When Br2Eu [#85] (T = 300 K) is calculated with r2SCAN+rVV10, the third- to second-order force ratio F3/F2 in percent at classical thermal displacements is 22, the Γ_4ph as a percentage of Γ_total for heat-carrying phonons is 11 and the Wigner coherence term as a percentage of total κL is 44.
When AlNbV2 [#225] (T = 600 K) is calculated with r2SCAN meta-GGA, the third- to second-order force ratio F3/F2 in percent at classical thermal displacements is 14, the Γ_4ph as a percentage of Γ_total for heat-carrying phonons is 13 and the Wigner coherence term as a percentage of total κL is 1.
We ran r2SCAN meta-GGA on chlorosodalite (Al3ClNa4O12Si3) (T = 600 K) and found that its third- to second-order force ratio F3/F2 in percent at classical thermal displacements is 20, its Γ_4ph as a percentage of Γ_total for heat-carrying phonons is 16 and its Wigner coherence term as a percentage of total κL is 29.
We ran r2SCAN+U on CoF6Si [#148] (T = 300 K) and found that its third- to second-order force ratio F3/F2 in percent at classical thermal displacements is 15, its Γ_4ph as a percentage of Γ_total for heat-carrying phonons is 15 and its Wigner coherence term as a percentage of total κL is 4.
We ran r2SCAN meta-GGA on bromapatite (BrCa5O12P3) (T = 300 K) and found that its third- to second-order force ratio F3/F2 in percent at classical thermal displacements is 14, its Γ_4ph as a percentage of Γ_total for heat-carrying phonons is 25 and its Wigner coherence term as a percentage of total κL is 42.
When InRuO4 [P2/c] (at 600 K) is calculated with r2SCAN meta-GGA, the third- to second-order force ratio F3/F2 in percent at classical thermal displacements is 21, the Γ_4ph as a percentage of Γ_total for heat-carrying phonons is 8 and the Wigner coherence term as a percentage of total κL is 7.
When Mn2CoGe [Imm2] (at 600 K) is calculated with r2SCAN meta-GGA, the third- to second-order force ratio F3/F2 in percent at classical thermal displacements is 23, the Γ_4ph as a percentage of Γ_total for heat-carrying phonons is 11 and the Wigner coherence term as a percentage of total κL is 11.
We ran r2SCAN meta-GGA on MnZrS3 [P21/m] (at 300 K) and found that its third- to second-order force ratio F3/F2 in percent at classical thermal displacements is 16, its Γ_4ph as a percentage of Γ_total for heat-carrying phonons is 6 and its Wigner coherence term as a percentage of total κL is 7.
We ran r2SCAN+rVV10 on La3MgAlSe7 [P63] (at 600 K) and found that its third- to second-order force ratio F3/F2 in percent at classical thermal displacements is 25, its Γ_4ph as a percentage of Γ_total for heat-carrying phonons is 9 and its Wigner coherence term as a percentage of total κL is 26.
We ran r2SCAN meta-GGA on AsAu3S3 [#161] (T = 600 K) and found that its third- to second-order force ratio F3/F2 in percent at classical thermal displacements is 28, its Γ_4ph as a percentage of Γ_total for heat-carrying phonons is 46 and its Wigner coherence term as a percentage of total κL is 32.
When D022 Pt3V [#139] (T = 600 K) is calculated with r2SCAN meta-GGA, the third- to second-order force ratio F3/F2 in percent at classical thermal displacements is 22, the Γ_4ph as a percentage of Γ_total for heat-carrying phonons is 14 and the Wigner coherence term as a percentage of total κL is 5.
When Ba6S5Se [#12] (T = 600 K) is calculated with r2SCAN+rVV10, the third- to second-order force ratio F3/F2 in percent at classical thermal displacements is 28 and the Γ_4ph as a percentage of Γ_total for heat-carrying phonons is 14.
When CaSb2Zn2 [#164] (T = 300 K) is calculated with r2SCAN+rVV10, the third- to second-order force ratio F3/F2 in percent at classical thermal displacements is 25, the Γ_4ph as a percentage of Γ_total for heat-carrying phonons is 18 and the Wigner coherence term as a percentage of total κL is 5.
We ran r2SCAN+rVV10 on As4CdIn4S [#160] (T = 300 K) and found that its third- to second-order force ratio F3/F2 in percent at classical thermal displacements is 19, its Γ_4ph as a percentage of Γ_total for heat-carrying phonons is 28 and its Wigner coherence term as a percentage of total κL is 1.
We ran r2SCAN meta-GGA on FOSm [#166] (T = 600 K) and found that its third- to second-order force ratio F3/F2 in percent at classical thermal displacements is 22, its Γ_4ph as a percentage of Γ_total for heat-carrying phonons is 10 and its Wigner coherence term as a percentage of total κL is 10.
We ran r2SCAN+rVV10 on I3NbO [#5] (T = 600 K) and found that its third- to second-order force ratio F3/F2 in percent at classical thermal displacements is 26, its Γ_4ph as a percentage of Γ_total for heat-carrying phonons is 27 and its Wigner coherence term as a percentage of total κL is 7.